harmonic transition-state theory on RPBE//rev-vdW-DF2 predicts that the reaction Ir(hfac)* + O* → Ir* + CF3C(O)2CHC(CF3)O* on Ir(211) (hfac: hexafluoroacetylacetonate) (remark: the barrier may be too low, as DFT didn't follow the whole path; a much lower path may exist) has a log10 k_fwd (s⁻¹ per site, unit coverages) at 200 °C of -15.7, a log10 k_fwd (s⁻¹ per site, unit coverages) at 300 °C of -10.8, a log10 k_fwd (s⁻¹ per site, unit coverages) at 400 °C of -7.4 and a log10 of the reverse rate constant in s⁻¹ at 300 °C, per site at unit coverages of -0.2. harmonic transition-state theory on r²SCAN+rVV10//rev-vdW-DF2 predicts that the elementary step CH3NC(CH3)NCH2* + O* → CH3NC(CH3)NCH* + OH* on Ni(111) (remark: the same calculation in rev-vdW-DF2 missed its lab check on barriers) has a log10 k_fwd (s⁻¹ per site, unit coverages) at 200 °C of 2.0, a log10 k_fwd (s⁻¹ per site, unit coverages) at 300 °C of 4.0, a log10 k_fwd (s⁻¹ per site, unit coverages) at 400 °C of 5.5 and a log10 of the reverse rate constant in s⁻¹ at 300 °C, per site at unit coverages of 3.4. harmonic transition-state theory on optB88-vdW//rev-vdW-DF2 predicts that the reaction SiClI2* → SiClI* + I* on Si-terminated NbSi2(10-12) (remark: the same calculation in rev-vdW-DF2 missed its lab check on barriers) has a log10 of the forward rate constant in s⁻¹ at 200 °C of 11.7, a log10 of the forward rate constant in s⁻¹ at 300 °C of 11.9, a log10 of the forward rate constant in s⁻¹ at 400 °C of 12.0 and a log10 of the reverse rate constant in s⁻¹ at 300 °C, per site at unit coverages of 8.0. harmonic transition-state theory on rev-vdW-DF2 gives dissociation of adsorbed CF into C* and F* on Ru(0001) (remark: this method missed its lab check on barriers) a log10 of the forward rate constant in s⁻¹ at 200 °C of 2.9, a log10 of the forward rate constant in s⁻¹ at 300 °C of 4.6, a log10 of the forward rate constant in s⁻¹ at 400 °C of 5.9 and a log10 of the reverse rate constant in s⁻¹ at 300 °C, per site at unit coverages of 1.3. harmonic transition-state theory on optB88-vdW//rev-vdW-DF2 gives the reaction SiH3SiH2* → SiH3* + SiH2* on Mo(110) (remark: the same calculation in rev-vdW-DF2 missed its lab check on barriers; the saddle is mainly another motion than the bond's breaking; further bonds break past the saddle) a log10 of the forward rate constant in s⁻¹ at 200 °C of 9.1, a log10 of the forward rate constant in s⁻¹ at 300 °C of 9.6, a log10 of the forward rate constant in s⁻¹ at 400 °C of 10.0 and a log10 of the reverse rate constant in s⁻¹ at 300 °C, per site at unit coverages of -3.9. harmonic transition-state theory on RPBE//rev-vdW-DF2 predicts that the surface reaction Zn(C2H5)(ads) + H(ads) → Zn(ads) + C2H6(ads) on Cu(111) has a log10 k_fwd (s⁻¹ per site, unit coverages) at 200 °C of -4.2, a log10 k_fwd (s⁻¹ per site, unit coverages) at 300 °C of -1.2, a log10 k_fwd (s⁻¹ per site, unit coverages) at 400 °C of 0.9 and a log10 of the reverse rate constant in s⁻¹ at 300 °C, per site at unit coverages of -4.0. harmonic transition-state theory on RPBE//rev-vdW-DF2 gives the dissociation step *CCCC → *CCC + *C on the (110) facet of CoAl terminated by both Al and Co a log10 of the forward rate constant in s⁻¹ at 200 °C of -4.3, a log10 of the forward rate constant in s⁻¹ at 300 °C of -1.3 and a log10 of the forward rate constant in s⁻¹ at 400 °C of 0.8. harmonic transition-state theory on optB88-vdW//rev-vdW-DF2 gives the reaction Ni(tmeda)Cl2* + H* → Ni(tmeda)Cl* + HCl* on Ni-terminated δ-Ni2Si(100) (axes b < a < c) (tmeda: tetramethylethylenediamine) (remark: the same calculation in rev-vdW-DF2 missed its lab check on barriers; only an estimate, as no saddle converged) a log10 k_fwd (s⁻¹ per site, unit coverages) at 200 °C of 3.7, a log10 k_fwd (s⁻¹ per site, unit coverages) at 300 °C of 5.6, a log10 k_fwd (s⁻¹ per site, unit coverages) at 400 °C of 7.0 and a log10 of the reverse rate constant in s⁻¹ at 300 °C, per site at unit coverages of 2.8. harmonic transition-state theory on optB88-vdW//rev-vdW-DF2 predicts that the reaction Me-amd* → CH3CNCH3* + CH3N* on Al-terminated θ-CuAl2(001) (Me-amd: N,N'-dimethylacetamidinate) (remark: the same calculation in rev-vdW-DF2 missed its lab check on barriers) has a log10 of the forward rate constant in s⁻¹ at 200 °C of 9.5, a log10 of the forward rate constant in s⁻¹ at 300 °C of 10.1, a log10 of the forward rate constant in s⁻¹ at 400 °C of 10.4 and a log10 of the reverse rate constant in s⁻¹ at 300 °C, per site at unit coverages of 3.1. harmonic transition-state theory on RPBE//rev-vdW-DF2 predicts that the dissociation of adsorbed H2 into 2 H adatoms on Si-terminated tetragonal MoSi2(112) at an initial H coverage of 9.7 nm⁻² (1.24 nm² cell) (remark: the barrier may be too high, as the path starts above the reactants' lowest state; the surface itself rearranges; the layer rearranges into a higher form than its reference, and a lower one may exist; DFT didn't follow the whole path) has a log10 of the forward rate constant in s⁻¹ at 200 °C of -6.3, a log10 of the forward rate constant in s⁻¹ at 300 °C of -3.4, a log10 of the forward rate constant in s⁻¹ at 400 °C of -1.4 and a log₁₀ of the reaction probability per gas-surface collision at 300 °C, without blocking by the layer of -15.7. harmonic transition-state theory on RPBE//rev-vdW-DF2 predicts that SiHCl3* dissociation to SiCl3* + H* over Si-terminated HfSi(210) (lattice constants b < c < a) (remark: it probably has a faster way to split) has a log10 of the forward rate constant in s⁻¹ at 200 °C of 12.6, a log10 of the forward rate constant in s⁻¹ at 300 °C of 12.6, a log10 of the forward rate constant in s⁻¹ at 400 °C of 12.6, a log10 of the reverse rate constant in s⁻¹ at 300 °C, per site at unit coverages of 9.0 and a log10 of the reaction probability per gas-surface collision at 300 °C of -0.2. harmonic transition-state theory on RPBE//rev-vdW-DF2 predicts that CHNH(a) → CNH(a) + H(a) on the Rh(111) facet has a log10 of the forward rate constant in s⁻¹ at 200 °C of 7.1, a log10 of the forward rate constant in s⁻¹ at 300 °C of 8.2, a log10 of the forward rate constant in s⁻¹ at 400 °C of 9.0 and a log10 of the reverse rate constant in s⁻¹ at 300 °C, per site at unit coverages of 4.2. harmonic transition-state theory on optB88-vdW//rev-vdW-DF2 predicts that the reaction SiCl2N(C(CH3)(NCH3))(CH3)* → Me-amd* + SiCl2* on Si-terminated IrSi(011) (axes b < a < c) (Me-amd: N,N'-dimethylacetamidinate) (remark: the same calculation in rev-vdW-DF2 missed its lab check on barriers) has a log10 of the forward rate constant in s⁻¹ at 200 °C of 3.8, a log10 of the forward rate constant in s⁻¹ at 300 °C of 5.1, a log10 of the forward rate constant in s⁻¹ at 400 °C of 6.1 and a log10 of the reverse rate constant in s⁻¹ at 300 °C, per site at unit coverages of 3.6. harmonic transition-state theory on r²SCAN+rVV10//rev-vdW-DF2 gives the reaction Ta(N(CH3)2)4(NH2)* → Ta(N(CH3)2)4(NH)* + H* on N-terminated ε-TaN(10-11) (remark: the same calculation in rev-vdW-DF2 missed its lab check on barriers) a log10 of the forward rate constant in s⁻¹ at 200 °C of 6.6, a log10 of the forward rate constant in s⁻¹ at 300 °C of 7.7, a log10 of the forward rate constant in s⁻¹ at 400 °C of 8.5 and a log10 of the reverse rate constant in s⁻¹ at 300 °C, per site at unit coverages of -7.3. harmonic transition-state theory on optB88-vdW//rev-vdW-DF2 predicts that the reaction Ta(C2H5)I4* → TaI4* + C2H5* on Al-terminated Al3Ta(110) (remark: the same calculation in rev-vdW-DF2 missed its lab check on barriers) has a log10 of the forward rate constant in s⁻¹ at 200 °C of 9.8, a log10 of the forward rate constant in s⁻¹ at 300 °C of 10.3, a log10 of the forward rate constant in s⁻¹ at 400 °C of 10.7 and a log10 of the reverse rate constant in s⁻¹ at 300 °C, per site at unit coverages of 0.0. harmonic transition-state theory on optB88-vdW//rev-vdW-DF2 predicts that Al(CH3)2BrCl* → Al(CH3)BrCl* + CH3* on Al-terminated Al3Ti(110) (remark: the same calculation in rev-vdW-DF2 missed its lab check on barriers) has a log10 of the forward rate constant in s⁻¹ at 200 °C of 1.3, a log10 of the forward rate constant in s⁻¹ at 300 °C of 3.1, a log10 of the forward rate constant in s⁻¹ at 400 °C of 4.4 and a log10 of the reverse rate constant in s⁻¹ at 300 °C, per site at unit coverages of 0.5.